r2SCAN+rVV10 gives La2Pt3Ge in Pmm2 a volume of 22 Å³ per atom.
r2SCAN+rVV10 gives tetragonal AlGaAg₂Se₄ in I4̄, #82 a volume of 24 Å³ per atom.
r2SCAN+rVV10 gives hexagonal KHgNO₃Cl₂ in P6₃/mmc, #194 a volume of 19 Å³ per atom.
r2SCAN+U predicts that tetragonal V₇RhSr₁₆O₃₂ in P4/mmm, #123 has a volume of 13 Å³ per atom.